First-principles data

Crystal & Method & Nearest-neighbour W–W spacing (minimum) [Å] \\
\hline
Σ37 (750)[001] symmetric tilt grain boundary in bcc W & DFT-r2SCAN & 2.49 \\